DFT results

Q: What does HSE give for a neutral nitrogen interstitial (N_i) in Ti2NbZn (space group I4/mmm, no. 139) (36-atom cell)?
A: The mean density of states in a window of roughly ±0.4 eV centred on E_F is 0.650 states/eV per atom.

Q: What does N12-SX give for a chlorine dopant on a sulfur site (Cl_S) in PdSeS (space group P3m1, no. 156) (1 in 9)?
A: The mean density of states in a window of roughly ±0.4 eV centred on E_F is 0.242 states/eV per atom.

Task: estimate the HSE12 result for a nickel dopant on a copper site (Ni_Cu) (site 1 of 4) in Mg3YCu8 (space group Cm, no. 8) (1 in 24).
Answer: mean density of states in a window of roughly ±0.4 eV centred on E_F 0.363 states/eV per atom

Task: estimate the mTASK result for TiSi4TaC6 (space group P3m1, no. 156).
Answer: mean density of states in a window of roughly ±0.4 eV centred on E_F 0.148 states/eV per atom

Q: What does r²SCAN+SOC give for neutral gallium on the palladium site (Ga_Pd) in RuPdGa2 (space group Fm-3m, no. 225) (32-atom cell)?
A: The mean density of states in a window of roughly ±0.4 eV centred on E_F is 0.462 states/eV per atom.

Q: What does r²SCAN+SOC give for a lead dopant on a germanium site (Pb_Ge) in Cu2GeTe3 (space group Cm, no. 8) (1 in 5)?
A: The mean density of states in a window of roughly ±0.4 eV centred on E_F is 0.237 states/eV per atom.

Task: estimate the LDA result for a neutral copper monovacancy (V_Cu) (next to 10 Zn) in MgCu3Zn9 (space group P-1, no. 2) (26-atom cell).
Answer: mean density of states in a window of roughly ±0.4 eV centred on E_F 0.252 states/eV per atom

Task: estimate the HSE result for a neutral cobalt monovacancy (V_Co) (site 2 of 2) in Co4PtNi3 (space group Pmma, no. 51) (32-atom cell).
Answer: mean density of states in a window of roughly ±0.4 eV centred on E_F 0.304 states/eV per atom, spin polarization near E_F -32.68 %, net spin magnetisation per cell 42.56 Bohr magnetons and maximum local spin moment 2.301 Bohr magnetons

Q: What does r²SCAN+rVV10 give for a neutral platinum monovacancy (V_Pt) (site 3 of 5) in HfMn3Pt12 (space group P4/mmm, no. 123) (32-atom cell)?
A: The mean density of states in a window of roughly ±0.4 eV centred on E_F is 0.660 states/eV per atom, the spin polarization near E_F is 14.61 %, the net spin magnetisation per cell is 27.27 Bohr magnetons and the maximum local spin moment is 4.205 Bohr magnetons.

Task: estimate the HSE result for neutral zinc on the yttrium site (Zn_Y) in YNi2Zn3 (space group P6/mmm, no. 191) (36-atom cell).
Answer: mean density of states in a window of roughly ±0.4 eV centred on E_F 0.451 states/eV per atom

Task: estimate the rVV10 result for a cadmium dopant on a silver site (Cd_Ag) (13-fold site) in Ag2Cu3 (space group P4/nmm, no. 129) (1 in 16).
Answer: mean density of states in a window of roughly ±0.4 eV centred on E_F 0.293 states/eV per atom

Task: estimate the HSE result for a neutral platinum monovacancy (V_Pt) in W2Ir9Pt (space group P4/mmm, no. 123) (48-atom cell).
Answer: mean density of states in a window of roughly ±0.4 eV centred on E_F 0.443 states/eV per atom

Q: What does LDA give for a neutral nickel monovacancy (V_Ni) (site 2 of 4) in TiNi9Si2 (space group P4/mmm, no. 123) (48-atom cell)?
A: The mean density of states in a window of roughly ±0.4 eV centred on E_F is 0.606 states/eV per atom.

Task: estimate the GGA-PBEsol result for a cadmium dopant on an indium site (Cd_In) (10-fold site) in BaIr2In9 (space group P6/mmm, no. 191) (1 in 18).
Answer: mean density of states in a window of roughly ±0.4 eV centred on E_F 0.235 states/eV per atom

Task: estimate the r²SCAN+D3(BJ)-ATM+SOC result for a neutral Ru-on-Ir antisite (site 2 of 2) in Sc4RuIr3 (space group I4/mmm) (32-atom cell).
Answer: mean density of states in a window of roughly ±0.4 eV centred on E_F 0.329 states/eV per atom

Q: What does r²SCAN+D4+SOC give for Ba5Al5Si (space group P-6m2) (remark: doubtful)?
A: The mean density of states in a window of roughly ±0.4 eV centred on E_F is 0.391 states/eV per atom.

Task: estimate the rVV10 result for Hf3TaS2Se6 (space group P2/m, no. 10).
Answer: mean density of states in a window of roughly ±0.4 eV centred on E_F 0.311 states/eV per atom, shear modulus (VRH average) 24.94 GPa, isotropic Young's modulus in the Voigt–Reuss–Hill (VRH) scheme 61.39 GPa and Hill-averaged Poisson ratio 0.231

Task: estimate the HSE result for a neutral gallium monovacancy (V_Ga) (next to 8 Ga and 4 Hf) in ScHfGa6 (space group P4/mmm, no. 123) (32-atom cell).
Answer: mean density of states in a window of roughly ±0.4 eV centred on E_F 0.282 states/eV per atom

Q: What does SCAN+rVV10 give for a neutral boron interstitial (B_i) in Ta4Nb2C3 (space group P3m1, no. 156) (36-atom cell)?
A: The mean density of states in a window of roughly ±0.4 eV centred on E_F is 0.298 states/eV per atom.

Task: estimate the TM result for Pt7Cu2 (space group P-31m, no. 162).
Answer: mean density of states in a window of roughly ±0.4 eV centred on E_F 1.084 states/eV per atom

Q: What does HSE give for Nb2NiSi2 (space group Immm)?
A: The mean density of states in a window of roughly ±0.4 eV centred on E_F is 0.231 states/eV per atom.

Q: What does r²SCAN+rVV10+SOC give for Pd3Te4 (space group C2/m, no. 12)?
A: The mean density of states in a window of roughly ±0.4 eV centred on E_F is 0.422 states/eV per atom.

Q: What does LDA give for a silicon dopant on a tin site (Si_Sn) (next to 1 Bi and 5 Sb) in Sn5BiSb4 (space group Fmmm, no. 69) (1 in 15)?
A: The mean density of states in a window of roughly ±0.4 eV centred on E_F is 0.519 states/eV per atom.

Task: estimate the OFR2 result for a zinc dopant on a palladium site (Zn_Pd) in Ca2PtPd (space group P4/mmm, no. 123) (1 in 8).
Answer: mean density of states in a window of roughly ±0.4 eV centred on E_F 0.293 states/eV per atom

Task: estimate the SOGGA result for Yb2InGe2 (space group P4/mbm, no. 127).
Answer: mean density of states in a window of roughly ±0.4 eV centred on E_F 0.446 states/eV per atom

Task: estimate the GGA-PBEsol result for a neutral yttrium monovacancy (V_Y) in YRhPt (space group Imma, no. 74) (36-atom cell) (remark: doubtful: it relaxed to a cell whose proportions differ from the given one's by over 8%).
Answer: mean density of states in a window of roughly ±0.4 eV centred on E_F 0.733 states/eV per atom

Q: What does vdW-DF2 give for RuIr3 (space group Pm-3m, no. 221)?
A: The mean density of states in a window of roughly ±0.4 eV centred on E_F is 0.932 states/eV per atom.

Task: estimate the r²SCAN+SOC result for CaIr2Sn2 (space group Cmme).
Answer: mean density of states in a window of roughly ±0.4 eV centred on E_F 0.451 states/eV per atom

Q: What does r²SCAN give for a neutral tin monovacancy (V_Sn) (site 1 of 3) in Sr2CaZn3Sn4 (space group P-4m2, no. 115) (30-atom cell)?
A: The mean density of states in a window of roughly ±0.4 eV centred on E_F is 0.264 states/eV per atom.

Task: estimate the HSE result for a neutral titanium monovacancy (V_Ti) in TiCuAl6 (space group Cmmm, no. 65) (32-atom cell).
Answer: mean density of states in a window of roughly ±0.4 eV centred on E_F 0.308 states/eV per atom

Q: What does TASK give for a tantalum dopant on a scandium site (Ta_Sc) (3-fold site) in Sc4P3Te (space group P63/mmc, no. 194) (3.12% Ta)?
A: The mean density of states in a window of roughly ±0.4 eV centred on E_F is 0.289 states/eV per atom.

Task: estimate the HSE result for a neutral nickel monovacancy (V_Ni) in MgYNiCu (space group F-43m, no. 216) (32-atom cell).
Answer: mean density of states in a window of roughly ±0.4 eV centred on E_F 0.544 states/eV per atom